Computed values

[r2SCAN+rVV10] Ag3VTe4 (space group Pmn21): mean Bader charge (Ag) = 0.17 e, mean Bader charge (V) = 1.18 e, mean Bader charge (Te) = -0.42 e
[r2SCAN+U] NiTcF6 (space group R-3): mean Bader charge (Ni) = 1.55 e, mean Bader charge (Tc) = 2.46 e, mean Bader charge (F) = -0.67 e
[r2SCAN meta-GGA] ScCoAs2 (space group P4/nmm): mean Bader charge (Sc) = 1.61 e, mean Bader charge (Co) = -0.08 e, mean Bader charge (As) = -0.77 e
[r2SCAN meta-GGA] KNa4BiO5 (space group C2/m): mean Bader charge (K) = 0.81 e, mean Bader charge (Na) = 0.86 e, mean Bader charge (Bi) = 2.45 e, mean Bader charge (O) = -1.34 e
[r2SCAN+rVV10] Tl2SrI8 (space group C2/m): mean Bader charge (Tl) = 0.76 e, mean Bader charge (Sr) = 1.55 e, mean Bader charge (I) = -0.38 e
[r2SCAN meta-GGA] MgZr3Zn2 (space group P4/mmm): mean Bader charge (Zr) = 0.49 e, mean Bader charge (Zn) = -1.23 e
[r2SCAN meta-GGA] Ba3Mg4Ge4 (space group Immm): mean Bader charge (Ba) = 1.13 e, mean Bader charge (Mg) = 1.42 e, mean Bader charge (Ge) = -2.27 e
[r2SCAN meta-GGA] LaMgCo2Ge2 (space group P4mm): mean Bader charge (La) = 1.37 e, mean Bader charge (Mg) = 1.46 e, mean Bader charge (Co) = -0.42 e, mean Bader charge (Ge) = -1.00 e